With RPBE, we obtain for a single Pd adatom at a B step (with a triangular microfacet) of Hf(0001) (remark: the same calculation in r2SCAN+rVV10 missed its lab check on barriers; the program warned about an electronic state) a hopping barrier along the step's foot of 0.141 eV, a barrier for descending the step by a hop, from its upper edge of 1.225 eV and a Ehrlich-Schwoebel barrier by a hop (descent saddle less terrace saddle) of 0.975 eV. With RPBE, we obtain for a stepped Cu(100) surface with a single Ta adatom at a close-packed step (remark: the same calculation in r2SCAN+rVV10 missed its lab check on barriers; the adatom is metastable, as it's lower once it enters or rearranges the surface; functionals disagree on its spin) a hopping barrier along the step's foot of 0.387 eV, a barrier for descending the step by a hop, from its upper edge of 1.355 eV and a barrier for descending the step by exchange, from its upper edge of 0.204 eV.